CrMnTe₂(10-10) surface (space group P-3m1, trigonal), 3.5 Å thick layer | DFT (PBE) (remark: doubtful: it includes the strain energy of another functional's geometry) | γ_surf: 0.45 J m-2
BiAsFeAlO₆ (space group R3, rhombohedral) | PET-OMat-S (machine-learned potential) | C11: 186.8 GPa | C12: 95.59 GPa | C13: 12.20 GPa | C33: 116.0 GPa | C44: 8.83 GPa | highest Gamma-point phonon wavenumber of the calculated cell: 745.7 cm^-1
alpha-gallium(III) fluoride(10-10) surface, 5.7 Å thick layer | DFT (PBE) | ionization potential (IP): 9.73 eV
zirconium(III) nitride (ZrN) (space group Cmcm, orthorhombic), V_{N}×, 32-atom supercell at +2.25% (10-10) epitaxial strain | DFT (PBE) | electronic DOS in a window of about ±0.4 eV centered on the Fermi energy: 0.343 states/eV per atom
FeNiS₄ (space group P2/m, monoclinic) | DFT-LDA | Debye temperature derived from elastic moduli: 575.5 K
PdIr3Si4 (space group Pm) | r2SCAN meta-GGA | atomic volume: 14.4 A^3/atom
NbW₂MoSe₈ (space group Pmm2, orthorhombic), Oᵢ×, pure-element reservoirs, 24-atom supercell | DFT (PBE) (remark: doubtful: it includes the strain energy of another functional's geometry) | E_form: -0.01 eV
Ru4GeSi3 (space group R3), neutral Ru vacancy (next to 2 Ge, 6 Ru and 5 Si), 32-atom cell | r2SCAN meta-GGA | mean outward displacement of first-shell atoms from the defect site: -0.069 angstrom | largest displacement of a host atom: 0.216 angstrom
zinc-blende cadmium(II) telluride, Mn_{Cd}, substitution level 1/16 | SevenNet-0 (machine-learned potential) | substitution energy E_sub: 0.71 eV
orthorhombic nickel monogermanide(100) surface, 10.8 Å thick layer | DFT (PBE) | γ_surf: 1.71 J m-2
CaBeZnGe₂ (space group P4/nmm, tetragonal) | DFT-LDA | electronic DOS in a window of about ±0.2 eV centered on the Fermi energy: 0.178 states/eV per atom
C, O substituting for C in a sheet, 1 in 32 | DFT (PBE) | electron affinity: 3.50 eV
GaB₃As₄ (space group P-43m, cubic) | DFT (PBEsol) | me*: 0.26 m_0
GaAlNAs(11-20) surface (space group P3m1, trigonal), 3.5 Å thick layer | DFT-LDA | electron affinity: 3.32 eV
PtCuGaAs (space group P3m1, trigonal) | MACE-MPA-0 (machine-learned potential) | ΔEf: -0.28 eV per atom
ZrTi3Si8 (space group Amm2), neutral Si vacancy (next to 2 Si, 4 Ti and 2 Zr), 36-atom cell | DFT (PBEsol) | electronic DOS in a window of about ±0.4 eV centered on the Fermi energy: 0.306 states/eV per atom
NaAg₂ (space group Fd-3m, cubic) | PBE+D3(BJ) | electronic DOS in a window of about ±0.4 eV centered on the Fermi energy: 0.287 states/eV per atom
BeSnAs2 (space group R3m), (11-20) surface, 6.0 Å film | SCAN | workfunction: 5.38 eV
damiaoite (PtIn₂), (111)-oriented surface, 3.7 Å thick layer | SevenNet-l3i5 (machine-learned potential) | γ_surf: 0.61 J m-2
B2 W₀.₅Mo₀.₅(110) surface, 13.5 Å thick layer | DFT (PBE) | electronic DOS in a window of about ±0.2 eV centered on the Fermi energy: 0.691 states/eV per atom
anatase TiO2 (space group I41/amd), (110) surface, 6.7 Å film | DFT (PBE) | electron affinity: 4.25 eV [lab value: TiO2 (anatase, I41/amd): electron affinity 3.9 eV]
gamma-TiCu (space group P4/nmm), (100) surface, 7.8 Å film | PW91 | electronic DOS in a window of about ±0.2 eV centered on the Fermi energy: 0.972 states/eV per atom
PtTe (space group R-3m, rhombohedral), V_{Pt}×, supercell of 28 atoms, under platinum-rich conditions | DFT (PBE) (remark: doubtful: it includes the strain energy of another functional's geometry) | E_form: 1.36 eV
ordered SnS₁.₅Se₀.₅ (space group Imm2, orthorhombic), Sb_{S} (site 2 of 3), substitution level 1/12 | r2SCAN meta-GGA | substitution energy E_sub: 1.97 eV